First-principles data

We ran SCAN on PbZnSSe (R3m) (remark: doubtful: it includes the strain energy of another functional's geometry) and found that its E_form is -0.57 eV per atom.